Simulation summary

InGaZnO4 in P2/m, W on In's site next to interstitial H, with its cations ordered, on the In site with 6 O neighbours at a mean 2.19 Å, net spin 1 μB at charge +3 and 2 μB at charge +2; HSE06 (remark: the pair isn't bound at some charges; such barriers missed their lab check, and real ones can be far lower); classical hole capture barrier at charge +2 from the configuration coordinate diagram: 0.68 eV